Al1 Ca2 O5 Rh1 (Cmc21, No. 36) | r²SCAN | K/G: 1.86 | longitudinal sound velocity: 6.75 km/s | transverse elastic wave velocity v_t: 3.78 km/s | average sound velocity: 4.21 km/s | θ_D: 557 K | minimum lattice contribution to the thermal conductivity: 1.6 W/(m·K)